Calculated properties

Si [Fd-3m, #227], cleavage through a sheet of interstitial F in the (111) plane, F areal density 1.95 nm⁻², i.e. 1 per 4 in-plane primitive cells, uncharged cell, interlayer spacing 2.36 Å at the cut by r²SCAN (remark: on a k-mesh that may miss the band edges) -> computed band gap at a rigid opening of 0.25 Å 0.00 eV, computed band gap at a rigid opening of 0.45 Å 0.00 eV, computed band gap at a rigid opening of 0.65 Å 0.00 eV, computed band gap at a rigid opening of 0.9 Å 0.00 eV, computed band gap at a rigid opening of 1.4 Å 0.00 eV, computed band gap at a rigid opening of 2.2 Å 0.00 eV